Computed values

With r2SCAN meta-GGA, we obtain for MgTi2Pt3 (Cmmm) a max. atomic-sphere spin moment ms of 0.74 μ_B.
With r²SCAN+U, we obtain for triclinic BaCu2V2O8 (P-1) a max. atomic-sphere spin moment ms of 0.70 μ_B.